First-principles data

[r²SCAN] amorphous In-Zn-O with In:Zn = 1:2, In atom (bonded to 6 O; 2.84 Å from the defect) at an O vacancy holding two H (charge 0; as two H on metals; the missing O was bonded to 1 In and 3 Zn; nearest metals Zn at 1.8 Å, In at 1.8 Å, Zn at 2.2 Å, Zn at 2.7 Å and In at 3.2 Å) (remark: such values missed their lab check, which had only other elements; a learned potential made the glass): ¹¹⁵In NQCC (C_Q) = 232 MHz, EFG asymmetry parameter η = 0.49